{"formula": "bixbyite indium(III) oxide", "sg": "Ia-3", "case": "Sr_In, on the 8a site with 6 O neighbours at a mean 2.18 Å", "xc": "HSE06", "remark": "this charge state isn't settled", "distance between Sr and its nearest neighbor O in the +2 charge state [angstrom]": 2.29, "displacement of Sr from the lattice site in charge state +2 [angstrom]": 0.84, "distance between Sr and its nearest neighbor O in the -1 charge state [angstrom]": 2.41, "displacement of Sr from the lattice site in charge state -1 [angstrom]": 0.00}
{"formula": "cubic Y2O3", "sg": "Ia-3", "case": "Sr on Y's site, on the 8a site with 6 O neighbours at a mean 2.28 Å", "xc": "DD-RSH-CAM", "distance between Sr and its nearest neighbor O in the +1 charge state [angstrom]": 2.35, "displacement of Sr from the lattice site in charge state +1 [angstrom]": 0.40, "distance between Sr and its nearest neighbor O in the 0 charge state [angstrom]": 2.39, "displacement of Sr from the lattice site in charge state 0 [angstrom]": 0.09, "distance between Sr and its nearest neighbor O in the -1 charge state [angstrom]": 2.46, "displacement of Sr from the lattice site in charge state -1 [angstrom]": 0.00}
{"formula": "A-type lanthana", "case": "Sr_La", "xc": "HSE06", "distance between Sr and its nearest neighbor O in the +1 charge state [angstrom]": 2.36, "displacement of Sr from the lattice site in charge state +1 [angstrom]": 0.30, "distance between Sr and its nearest neighbor O in the -1 charge state [angstrom]": 2.43, "displacement of Sr from the lattice site in charge state -1 [angstrom]": 0.01}
{"formula": "ordered inverse spinel zinc orthostannate", "sg": "P4₁22", "case": "Sr_Sn", "xc": "HSE06", "remark": "this charge state isn't settled", "distance between Sr and its nearest neighbor O in the -2 charge state [angstrom]": 2.31, "displacement of Sr from the lattice site in charge state -2 [angstrom]": 0.17}
{"formula": "B-tantala", "case": "Sr_Ta", "xc": "r2SCAN", "distance between Sr and its nearest neighbor O in the -3 charge state [angstrom]": 2.25, "displacement of Sr from the lattice site in charge state -3 [angstrom]": 0.16}